PtGeSe [P2_13], temperature: 300
functional: Boltzmann equation in r2SCAN
directionally averaged lattice contribution to the thermal conductivity at 300 K (DFT, r2SCAN): 17.3 W/m-K